SnBa₂O₄ (space group Pbam) was studied in HSE12 (remark: without LO-TO splitting), where its top optical phonon equals 605 cm-1.

Within DFT-r2SCAN, Hg₂Mg₂SSeTe₂ (space group Cmm2) is found to have a hole mass (harmonic mean over directions) of 0.241 m_e.

L12 Ir₃Sc was studied in DFT-HSE06, where its density of states within about 0.2 eV of the Fermi level equals 0.790 states/eV per atom and its mean Fermi velocity equals 4.580 10⁵ m/s.

Mg₂CdSe₃ (space group Immm) was studied in DFT-r2SCAN, where its static permittivity equals 23.1.

Within DFT-PBEsol, AuTa (space group P4/nmm) is found to have a volume of 17.2 Å³/atom.

SnCdSiO₅ (space group C2/c) was studied in MACE-MPA-0 (machine-learned potential), where its bulk modulus equals 97 GPa.

Within DFT-r2SCAN, ordered Sr₂Sb₀.₅As₀.₅ (space group Cmcm) is found to have a mean distance from As to its 9 nearest neighbours of 3.451 Å.

Ru₄ZrMg (space group F-43m) (+3% biaxial strain in the (001) plane, other dimensions held) was studied in DFT-HSE06, where its density of states within about 0.2 eV of the Fermi level equals 0.664 states/eV per atom, its energy relative to the unstrained cell equals 36.82 meV/atom and its mean in-plane stress, positive in tension equals 11.68 GPa.

CaIn2TiO6 (space group R3) (at 3 GPa) was studied in DFT-r2SCAN, where its lattice constant a equals 5.424 Å, its lattice constant c equals 14.40 Å, its density equals 5.617 g/cm³, its mean distance to the nearest neighbour equals 2.030 Å, its shortest distance from O to its first shell of neighbours equals 1.932 Å and its longest distance from O to its first shell of neighbours equals 2.220 Å.

Rh₃Nb₂Ta (space group P4/mmm) was studied in DFT-HSE06, where its calculated band gap equals 0.00 eV.

Al2PSbO8 (space group Cmmm) was studied in MACE-MPA-0 (machine-learned potential), where its volume equals 9.4 Å³/atom.

Within DFT-r2SCAN, Ga₅InNPAs₄ (space group Pmm2) (remark: without LO-TO splitting) is found to have a top optical phonon of 578 cm-1.